Computed values

Calculations on an O atom (neighbours Ga at 1.84 Å (which has 3 O), Zn at 1.95 Å (4 O), In at 2.16 Å (6 O); 3.06 Å from the defect) at an O vacancy (charge 0; the missing O was bonded to 1 In, 2 Ga and 1 Zn; nearest metals Ga at 1.7 Å, Zn at 1.8 Å, In at 2.4 Å, Ga at 2.5 Å and Ga at 3.4 Å) in low-density a-InGaZnO₄ (ρ = 5.53 g/cm³) (broadening of 1 eV, energy axis shifted so the ZnO peak matches experiment) with r2SCAN with half a core hole (remark: not checked against measurements; a learned potential made the glass) yield an oxygen K-edge photoabsorption cross section at peak 1 of 3 of 0.70 Mb, an O K-edge absorption cross section at the 2nd of 3 peaks of 0.88 Mb and an O K-edge absorption cross section at the 3rd of 3 peaks of 0.74 Mb.
Calculations on the (111) intrinsic stacking fault in cubic AlSb (F4̄3m, cubic) (stretched by 3% perpendicular to the plane, with the work term for that constant stress included) with LDA on r2SCAN geometries (remark: not checked against measurements) yield a planar fault energy of 16.5 mJ/m².
Calculations on the reaction Mo((CH3)3CN)2(N(CH3)2)2* → Mo((CH3)3CN)2(N(CH3)2)* + N(CH3)2* on Mo(110) with harmonic transition-state theory on RPBE//rev-vdW-DF2 yield a log10(k_1/s⁻¹), forward step, T = 200 °C of 6.5, a log10(k_1/s⁻¹), forward step, T = 300 °C of 7.7, a log10(k_1/s⁻¹), forward step, T = 400 °C of 8.5, a log10 of the reverse rate constant in s⁻¹ at 300 °C, per site at unit coverages of -3.6 and a log10 of the reactive sticking coefficient at 300 °C of -11.9.
Calculations on rhombohedral LiO₃Ta (R3c, rhombohedral) (structure type LiNbO₃, shear plane (0001), shear direction [21̄1̄0], other σ_ij = 0) with DFT (r2SCAN) yield a Cauchy shear stress at 1.4% shear strain of 1.38 GPa, a Cauchy shear stress at 3.5% shear strain of 3.41 GPa, a Cauchy shear stress at 7% shear strain of 6.42 GPa, a Cauchy shear stress at 10.5% shear strain of 8.66 GPa, a Cauchy shear stress at 12.2% shear strain of 9.39 GPa and a Cauchy shear stress at 14% shear strain of 9.67 GPa.
Calculations on an In atom (bonded to 5 O; to 6 O without the defect; 2.56 Å from the defect) at an O vacancy holding one H (charge -1; as H on metal; the missing O was bonded to 3 In and 1 Ga; nearest metals In at 2.2 Å, In at 2.2 Å, Ga at 2.6 Å, In at 2.9 Å and In at 3.0 Å) in amorphous 4:1:1 indium-gallium-zinc oxide with HSE06 on r2SCAN geometries (remark: such values missed their lab check, which had only other elements; a learned potential made the glass; metals trap two of the electrons, and in HSE06 such forms are almost never as stable as charge +1; includes a lasting rearrangement of the glass; the sign means little, as η is near 1) yield a ¹¹⁵In NMR quadrupolar coupling parameter C_Q of -195 MHz.
Calculations on the gas-phase reaction TiF4(OH2) → TiF4 + H2O with ωB97M-V//PBE0-D3(BJ) (remark: not checked against measurements) yield a DH_298 (bond dissociation enthalpy) of 47.3 kJ/mol, a reaction free energy at 298 K and 1 bar of 12 kJ/mol, a reaction free energy at 500 K and 1 bar of -12 kJ/mol and a reaction free energy at 700 K and 1 bar of -35 kJ/mol.
Calculations on a full inhibitor layer of trimethoxy(phenyl)silane (bound by SiPh(OMe)3 + H* → SiC8H11O2* + CH4O) on methylated amorphous SiO₂ as a model for SiOCH, with 2.8 Si–CH₃ nm⁻² and 1.4 OH nm⁻² (lateral cell area 1.45 nm², 0.7 molecules per square nanometre) with r2SCAN+rVV10 (remark: another form might fill its gaps; one patch of a glass that a learned potential made; the slab may have a lower form; this layer may not form) yield an average Si-O bond length to the surface of 1.62 Å, a mean net Bader charge of the largest adsorbed fragment per molecule of 0.86 e and a supercell dipole moment change from the uninhibited surface, positive when the positive end points to the vacuum of 0.20 e Å.
With ωB97M-V//ωB97X-D3(BJ), we obtain for gaseous Hf(NCO) (name: (isocyanato)hafnium) (remark: not checked against measurements) a vertical electron affinity (VEA) of 0.33 eV, an EA (adiabatic) of 0.42 eV and a VDE (anion) of 0.60 eV.
With hybrid DFT (HSE06), we obtain for monoclinic Hf₀.₅Zr₀.₅O₂, space group P21/c, doped with gadolinium (12.5% of cation sites) and containing 3.12% compensating oxygen vacancies (fully relaxed Hf₁₄Zr₁₄Gd₄O₆₂ supercell, one special quasi-random structure) (remark: not checked against measurements) a short lattice constant of the pseudocubic cell of 5.189 Å, a middle pseudocubic lattice parameter of 5.222 Å and a longest edge of the pseudocubic cell of 5.343 Å.
With harmonic transition-state theory on r2SCAN+rVV10//rev-vdW-DF2, we obtain for dissociation of adsorbed SiBr₂N(CH₃)₂ into SiBrN(CH₃)₂* and Br* on Si-terminated t-WSi₂(112) (tetragonal) (remark: the same calculation in rev-vdW-DF2 missed its lab check on barriers) a log10(k_1/s⁻¹), forward step, T = 200 °C of 11.2, a log10(k_1/s⁻¹), forward step, T = 300 °C of 11.5, a log10(k_1/s⁻¹), forward step, T = 400 °C of 11.6 and a log10 of the reverse rate constant in s⁻¹ at 300 °C, per site at unit coverages of 9.1.
Calculations on an O atom (bonded to 3 In and 1 Zn at 2.01 to 2.21 Å) in amorphous 1:1:4 indium-gallium-zinc oxide (sample 4, generated by quenching, no defect introduced) with HSE06 on r2SCAN geometries (remark: such values missed their lab check; a learned potential made the glass) yield a ¹⁷O quadrupole coupling C_Q (eQV_zz/h) of 1.71 MHz.
With r2SCAN+rVV10, we obtain for a rearranged OH-bearing amorphous Ta₂O₅ surface at an adsorbed HF coverage of 4.7 nm⁻² (1.27 nm² slab cell) (remark: a rebuilt layer, which a real surface needn't reach; one patch of a glass that a learned potential made) a mean QTAIM (Bader) atomic charge of added F bonded to 1 Ta of -0.71 e and a mean F-Ta bond distance for added F coordinated to 1 Ta of 1.934 Å.